Crystal & Space group & Method & E$_{hull}$ [meV/atom] & Cohesive energy [eV per atom] & Mass per unit volume [g/cc] & ΔH$_{f}$ (incl. SOC) [eV per atom] \\
\hline
Sr5Sn2As & I4/mcm & r2SCAN meta-GGA & 78 & 3.16 & 4.39 & -0.867 \\